Simulation summary

## Ge (Fd$\bar{3}$m), Al_Ge at the 90° Shockley partial, Burgers vector 1/6⟨112⟩, line along ⟨110⟩, glide plane (111), core structure: glide set, with the single-period reconstruction, one defect per 16.1 Å of line
dielectric-dependent r²SCAN hybrid on r²SCAN geometries results
remark: the same calculation in r2SCAN missed its lab check in Si; an electronic state is unsure
dislocation binding energy of the defect with charge -1, positive if attractive: 0.31 eV

## amorphous In-Ga-Zn oxide (In:Ga:Zn = 10:1:1), O atom (bonded to 2 In and 1 Zn; to 3 In and 1 Zn without the defect; 3.04 Å from the defect) at an O vacancy holding two H (charge 0; as two H on metals; the missing O was bonded to 3 In and 1 Ga; nearest metals Ga at 1.8 Å, In at 2.3 Å, In at 2.4 Å, In at 2.5 Å and In at 3.6 Å)
LAK on r²SCAN geometries results
remark: such values missed their lab check; a learned potential made the glass; includes a lasting rearrangement of the glass
¹⁷O quadrupolar coupling constant C_Q: 1.50 MHz

## amorphous oxide of In and Ga in the atomic ratio 1:2, Ga atom (neighbours O at 1.86, 1.92, 2.11 and 2.25 Å; H at 1.53 Å; nearest metal Ga at 2.85 Å; 1.53 Å from the defect) at an O vacancy holding two H (charge 0; as two H on metals; the missing O was bonded to 2 In and 1 Ga; nearest metals Ga at 1.9 Å, Ga at 2.7 Å, In at 2.9 Å, Ga at 3.2 Å and In at 3.3 Å)
r²SCAN results
remark: not checked against measurements; a learned potential made the glass; with the core hole its sign may differ
Ga 1s BE shift (initial state only) vs. mean Ga BE of the defect-free film: 0.14 eV
Ga 1s BE shift (initial state only, same atom, defective minus pristine): -0.17 eV

## In_2 cluster on the clean TiC(100) surface, lowest flat-lying form
r²SCAN+rVV10 results
shortest intracluster In–In distance: 3.22 Å
nearest-neighbour distance to surface C: 2.35 Å
Bader charge transfer from the cluster to the support (positive when the cluster loses electrons): 0.65 e
total Hirshfeld spin moment of the cluster: 0.0 Bohr magnetons
binding energy of the cluster to the surface, relative to the free cluster in the same frozen geometry (positive if bound): 3.30 eV

## 4H-SiC (P63mc) with Tl on 1.56% of the C sites (7.6×10²⁰ cm⁻³), periodic array of neutral dopants, site beside 4 Si (hexagonal), at the undoped r2SCAN lattice, site symmetry 3m, no spin-orbit coupling
TASK on r²SCAN geometries results
remark: not checked against measurements; another form is close in energy, and other methods may prefer it
calculated doping-induced band gap change between the host-like band edges: 0.125 eV

## amorphous oxide of In and Zn in the atomic ratio 1:3, Zn atom (neighbours O at 1.97, 2.02, 2.03 and 2.03 Å; nearest metal Zn at 2.69 Å; 2.05 Å from the defect) at an O vacancy holding one H (charge 0; as H on metal; the missing O was bonded to 4 Zn; nearest metals Zn at 1.9 Å, Zn at 2.1 Å, Zn at 2.1 Å, Zn at 2.7 Å and Zn at 3.3 Å)
r²SCAN results
remark: a learned potential made the glass; the structure isn't a minimum in HSE06; it may ionize in a larger cell; this form is never the stable one in HSE06
s-orbital spin population in the atom's PAW sphere: 0.004 electrons
p-orbital spin population in the atom's PAW sphere: 0.002 electrons
d contribution to the atomic spin moment inside the PAW sphere: 0.001 electrons

## surface reaction H$_2$(a) → 2 H(a) on rhodium (111) precovered with 1.9 hfac per square nanometre, 1.57 nm² cell, hfac: hexafluoroacetylacetonate
harmonic transition-state theory on RPBE//rev-vdW-DF2 results
lg(k$_{rev}$/s⁻¹) at 300 °C, site-normalised, unit coverages: 8.9
log₁₀ of the reaction probability per gas-surface collision at 300 °C, without blocking by the layer: -1.6

## pristine Cu$_2$O(111), surface Cu atom (bonded to H and O; 0.8 Å below the adsorbate-free surface's top heavy atom) beside reacted trisilylamine (split into H8NSi3 (on Cu and O) and H (on Cu)), coverage 0.81 per nm²
r²SCAN on r²SCAN+rVV10 geometries results
remark: another termination may be more stable; the surface is metastable, as it has a lower form; other products may be lower
ground-state QTAIM charge of Cu: 0.40 e
final-state partial charge on Cu from Bader analysis, including the charge of the core hole: 0.92 e